Simulation summary

MgAu5Ag2 (#139), -0.75% biaxial strain parallel to (100)
functional: r²SCAN
DOS near E_F (about ±0.2 eV): 0.276 states/eV per atom
E_strained − E_unstrained: 0.599 meV per atom
average in-plane stress (σ_xx + σ_yy)/2 (tensile > 0): -0.714 GPa

Nb3Al2Mo4 (#164), -1.5% [1-100] uniaxial strain
functional: GGA-PBEsol
DOS near E_F (about ±0.2 eV): 0.651 states/eV per atom
E_strained − E_unstrained: 2.140 meV per atom
applied uniaxial stress (σ > 0 for tension): -2.881 GPa

HfZrCo2Ni2Zn2 (#115)
functional: PBEsol+SOC
DOS near E_F (about ±0.2 eV): 0.761 states/eV per atom

MnNi5Ga4 (P4/mmm)
functional: GGA-PBEsol
DOS near E_F (about ±0.2 eV): 0.516 states/eV per atom
spin polarization P close to the Fermi level: -11.20 %
maximum local spin moment: 3.394 Bohr magnetons

Y4SeTe2 (#166)
functional: SG4
DOS near E_F (about ±0.2 eV): 0.882 states/eV per atom

Y2CoPt (#123), keeping the Y2CoNi lattice
functional: LDA
DOS near E_F (about ±0.2 eV): 0.582 states/eV per atom
avg. Fermi velocity v_F: 4.954 10⁵ m/s
maximum local spin moment: 0.000 Bohr magnetons

Mo4Se3Te5, freestanding sheet
functional: GGA-PBEsol
DOS near E_F (about ±0.2 eV): 0.243 states/eV per atom

ZrTiTe4 (P2/m), -1.2% biaxial strain in the (100) plane
functional: r²SCAN+D3(BJ)
remark: doubtful: the average over energy may be far from the value at the Fermi level itself, and can even change the other way
DOS near E_F (about ±0.2 eV): 0.302 states/eV per atom